DFT results

gas-phase electron-impact dissociative ionization e + WH2Cl2 → WH2Cl⁺ + Cl + 2e by ωB97M-V//ωB97X-D3(BJ) (remark: not checked against measurements) => thermodynamic energy threshold E_thr at 0 K 12.89 eV
amorphous In-Ga-Zn oxide (In:Ga:Zn = 5:1:3), Ga atom (bonded to 4 O at 1.80 to 1.92 Å), defect-free, quenched sample 1 by r2SCAN with semicore states (remark: such values missed their lab check; a learned potential made the glass) => C_Q(⁷¹Ga) -20.3 MHz
the aqueous equilibrium [GeF5(H2O)]⁻ + F⁻ ⇌ [GeF6]²⁻ + H2O by PBE0-D3(BJ)/SMD//B3LYP-D4 with no outer waters (remark: the same calculation in ωB97M-V/SMD missed its lab check; the method's mean absolute error on like measurements is 8.8 log units) => common logarithm of the equilibrium binding constant at 25 °C 16.6
unsupported (100) nanosheet comprising 6 cationic layers of orthorhombic Pbcn-HfO2, indexing cell: 4.9 × 5.7 × 5.2 Å, in-plane lattice: relaxed, reference area: as cut, surfaces: bare by r2SCAN on r2SCAN+rVV10 geometries (remark: not checked against measurements) => surface energy γ (mean of both faces) 2.03 J m⁻², excess energy over the monoclinic bulk crystal (space group P21/c) 719.2 meV per cation, parent-crystal ΔE vs. bulk monoclinic (P21/c) 92.7 meV per cation, magnitude of the vacuum potential step across the slab 0.00 eV
In2O3 in the amorphous state, O atom (bonded to 4 In; 2.75 Å from the defect) at an O vacancy (charge +2; the missing O was bonded to 4 In; nearest metals In at 2.5 Å, In at 2.6 Å, In at 2.6 Å, In at 2.8 Å and In at 3.3 Å) by LAK on r2SCAN geometries (remark: such values missed their lab check; a learned potential made the glass) => nuclear quadrupole coupling constant C_Q of ¹⁷O 3.31 MHz
Σ13 (31-40)[0001] symmetric tilt grain boundary in hcp Os by RPBE (remark: not checked against measurements) => work of separation per unit area 5.12 J m⁻²
pristine C54-TiSi2(001), reaction Hf(NMe2)4 → Hf(NMe2)3* + NMe2* (Hf(NMe2)4 = tetrakis(dimethylamido)hafnium) at a full inhibitor layer of acetylacetone (enol) (bound by Hacac → C5H7O2* + H*; 2.6 per nm²), supercell area 1.57 nm², p_gas = 10 Pa by transition-state theory on r2SCAN+rVV10 (remark: not checked against measurements; no saddle was found; the product can fall back, so it assumes a further step that takes 1 s; the products lie above the transition state; the slab has a lower form; with estimated vibrations) => log10(r_net / s⁻¹) per site at 150 °C, competing reactions neglected -46.9, log10(r_net / s⁻¹) per site at 250 °C, competing reactions neglected -41.5, log10(r_net / s⁻¹) per site at 350 °C, competing reactions neglected -37.9
S_Ni at the Σ5 (310)[001] STGB of CsCl-type NiAl, one segregated atom for every 0.78 nm² of boundary by DFT (PBEsol) (remark: not checked against measurements; the solute relaxes over 1 Å off that site) => impurity segregation energy at the most favourable site with respect to a substitutional lattice site in bulk NiAl (negative = exothermic) -1.69 eV
cassiterite (SnO2), argon at an interstitial site (Ar_i) by DD-RSH-CAM => r_min(Ar–Sn), charge state q = +2 2.47 Å, r_min(Ar–O), charge state q = 0 2.34 Å
AlN, vacancy-zirconium pair (VN–ZrAl), ground-state structure at each charge state q by HSE06 hybrid DFT (remark: not checked against measurements) => (0/-) defect level above the top of the valence band 4.21 eV, pressure coefficient of the energy separation from the VBM up to the (0/-1) level 7 meV/GPa, pressure coefficient of the depth of the (0/-1) charge transition level below the conduction band edge 36 meV/GPa
InGaZnO4 in the amorphous state, Zn atom (bonded to 4 O; to 5 O without the defect; 3.46 Å from the defect) at interstitial H (charge -1; as H on metal; nearest metals Ga at 1.6 Å, Zn at 1.7 Å, In at 2.9 Å, Zn at 3.0 Å and Zn at 3.5 Å) by HSE06 on r2SCAN geometries (remark: such values missed their lab check; a learned potential made the glass; usually not the lowest form at this charge; includes a lasting rearrangement of the glass) => ⁶⁷Zn C_Q 25.8 MHz
amorphous Ga-Zn oxide (Ga:Zn = 2:1), O atom (neighbours Ga at 1.81 Å (which has 4 O), Ga at 1.90 Å (4 O), Ga at 2.14 Å (5 O); 2.38 Å from the defect) at an O vacancy (charge +1; the missing O was bonded to 2 Ga and 1 Zn; nearest metals Zn at 1.6 Å, Ga at 1.7 Å, Ga at 3.1 Å, Ga at 3.3 Å and Ga at 3.3 Å) by r2SCAN meta-GGA (remark: a learned potential made the glass; this form is never the stable one in HSE06) => s-orbital spin population in the atom's PAW sphere 0.006 electrons, p-projected spin density integrated over the atomic PAW sphere 0.066 electrons